DFT results

With r2SCAN, we obtain for a substitutional Sb impurity at the Ge site in Ba4GeP [Fddd] (sublattice concentration 1/4) a DOS within ~0.4 eV of E_F of 0.551 states/eV per atom.
Calculations on a substitutional As impurity at the Te site (site 2 of 4) in ZnHg2STe2 [Cm] (x_As = 12.5%) with r2SCAN yield a lattice parameter a of 14.53 Å, a lattice parameter b of 4.312 Å, a c-axis lattice parameter of 12.39 Å, an average bond length at the dopant site (4 nearest neighbors) of 2.531 Å and a volumetric strain based on volume per atom of -2.538 %.
With r2SCAN, we obtain for Cu2Ir3 [R-3m] a DOS within ~0.2 eV of E_F of 0.905 states/eV per atom.
Calculations on the (010) surface of MgCdSSe [Pmc21] (21.5 Å film) with PET-OMAD-S+D3(BJ) (machine-learned potential) yield a surface formation energy of 0.57 J/m^2.